Crystal; Case; Method; Remark; Result
amorphous InGaZnO4 of low density (5.53 g/cm³); "O atom (bonded to 1 Ga and 3 Zn; 2.73 Å from the defect) at an O vacancy holding two H (charge 0; as two H on metals; the missing O was bonded to 1 In, 1 Ga and 1 Zn; nearest metals Zn at 2.6 Å, In at 2.6 Å, Ga at 2.7 Å, Zn at 2.9 Å and Zn at 3.2 Å)"; HSE06 on r²SCAN geometries; "such values missed their lab check; a learned potential made the glass"; NQCC C_Q for ¹⁷O -2.03 MHz
amorphous In-Ga-Zn oxide (In:Ga:Zn = 4:2:3); "O atom (bonded to 3 In and 1 Ga; 3.94 Å from the defect) at interstitial H (charge -1; as a hydroxyl; nearest metals Ga at 2.4 Å, Zn at 2.6 Å, Zn at 2.8 Å, In at 2.9 Å and Ga at 3.0 Å)"; DFT-r2SCAN; "such values missed their lab check; a learned potential made the glass; metals trap two of the electrons, and in HSE06 such forms are almost never as stable as charge +1"; "NQCC C_Q for ¹⁷O 1.84 MHz; η_Q 0.29"
amorphous In-Ga-Zn oxide (In:Ga:Zn = 4:1:1); "O atom (bonded to 2 In and 1 Ga; 3.33 Å from the defect) at an O vacancy (charge +2; the missing O was bonded to 3 In and 1 Ga; nearest metals Ga at 2.1 Å, In at 2.5 Å, In at 2.5 Å, In at 2.6 Å and Zn at 2.8 Å)"; LAK on r²SCAN geometries; "such values missed their lab check; a learned potential made the glass"; NQCC C_Q for ¹⁷O -2.87 MHz
amorphous In-Zn-O with In:Zn = 1:3; "O atom (bonded to 2 In and 2 Zn; 3.35 Å from the defect) at interstitial H (charge -1; as a hydroxyl; nearest metals Zn at 2.4 Å, In at 2.5 Å, Zn at 2.6 Å, In at 2.6 Å and Zn at 2.8 Å)"; DFT-r2SCAN; "such values missed their lab check; a learned potential made the glass; metals trap two of the electrons, and in HSE06 such forms are almost never as stable as charge +1; includes a lasting rearrangement of the glass"; "NQCC C_Q for ¹⁷O 1.78 MHz; η_Q 0.50"
amorphous Ga2O3; "O atom (bonded to 3 Ga; 3.77 Å from the defect) (the lower in coupling of 2 such) at interstitial H (charge +1; as a hydroxyl; nearest metals Ga at 2.5 Å, Ga at 2.7 Å, Ga at 2.8 Å, Ga at 2.8 Å and Ga at 2.8 Å)"; DFT-r2SCAN; "such values missed their lab check; a learned potential made the glass"; "NQCC C_Q for ¹⁷O 5.66 MHz; η_Q 0.71"
amorphous In-Zn-O with In:Zn = 2:1; "O atom (neighbours In at 2.11 Å (which has 4 O), In at 2.16 Å (6 O), In at 2.17 Å (5 O), In at 2.33 Å (6 O); 2.71 Å from the defect) at interstitial H (charge -1; as H on metal; nearest metals In at 1.8 Å, In at 2.1 Å, In at 2.7 Å, Zn at 3.1 Å and Zn at 3.4 Å)"; DFT-r2SCAN; "such values missed their lab check; a learned potential made the glass; usually not the lowest form at this charge"; "NQCC C_Q for ¹⁷O 2.15 MHz; η_Q 0.44"
amorphous In-Ga-Zn oxide (In:Ga:Zn = 5:1:3); "O atom (bonded to 3 In; 3.38 Å from the defect) at an O vacancy (charge 0; the missing O was bonded to 2 In, 1 Ga and 1 Zn; nearest metals In at 1.6 Å, In at 2.0 Å, Zn at 2.5 Å, Ga at 2.8 Å and Zn at 3.6 Å)"; HSE06 on r²SCAN geometries; "such values missed their lab check; a learned potential made the glass"; NQCC C_Q for ¹⁷O 6.18 MHz
amorphous In-Zn oxide (In:Zn = 1:5); "O atom (bonded to 1 In and 3 Zn; 3.41 Å from the defect) at interstitial H (charge -1; as a hydroxyl; nearest metals Zn at 2.3 Å, Zn at 2.4 Å, Zn at 2.4 Å, Zn at 2.5 Å and In at 2.8 Å)"; DFT-r2SCAN; "such values missed their lab check; a learned potential made the glass; it may ionize in a larger cell; metals trap two of the electrons, and in HSE06 such forms are almost never as stable as charge +1"; "NQCC C_Q for ¹⁷O 2.58 MHz; η_Q 0.85"
amorphous In2O3; "O atom (bonded to 3 In; 3.13 Å from the defect) at an O vacancy (charge 0; the missing O was bonded to 4 In; nearest metals In at 2.0 Å, In at 2.0 Å, In at 2.4 Å, In at 2.7 Å and In at 4.0 Å)"; HSE06 on r²SCAN geometries; "such values missed their lab check; a learned potential made the glass; it may ionize in a larger cell"; NQCC C_Q for ¹⁷O 2.74 MHz
amorphous In-Ga-O with In:Ga = 1:1; "O atom (bonded to 2 In and 1 Ga; 3.97 Å from the defect) at an O vacancy holding two H (charge +2; as one H on metal and a hydroxyl; the missing O was bonded to 2 In and 1 Ga; nearest metals Ga at 1.9 Å, In at 2.3 Å, In at 2.3 Å, Ga at 3.6 Å and In at 3.7 Å)"; LAK on r²SCAN geometries; "such values missed their lab check; a learned potential made the glass"; NQCC C_Q for ¹⁷O 4.29 MHz
a-In–Ga–Zn–O with cation ratio In:Ga:Zn = 1:3:6; "O atom (bonded to 2 In and 1 Zn; 3.02 Å from the defect) at an O vacancy (charge 0; the missing O was bonded to 2 In, 1 Ga and 1 Zn; nearest metals Zn at 1.8 Å, In at 1.8 Å, Ga at 2.3 Å, In at 2.6 Å and Zn at 3.3 Å)"; LAK on r²SCAN geometries; "such values missed their lab check; a learned potential made the glass; it may ionize in a larger cell"; NQCC C_Q for ¹⁷O 2.85 MHz
a-In–Ga–Zn–O with cation ratio In:Ga:Zn = 1:3:2; O atom (bonded to 2 In and 1 Ga at 1.84 to 2.16 Å), defect-free, melt-quenched sample 3; HSE06 on r²SCAN geometries; "such values missed their lab check; a learned potential made the glass"; NQCC C_Q for ¹⁷O 5.61 MHz